| Compound | Case | Theory | Remark | Mixing enthalpy ΔH_mix with respect to LaTe₃ and LuTe₃ in the same 2D structure [meV per atom] |
|---|---|---|---|---|
| La₃LuTe₁₂ | 2D sheet | SevenNet-0 (machine-learned potential) | doubtful: the cell and its end members may not have kept one structure | 3.662 |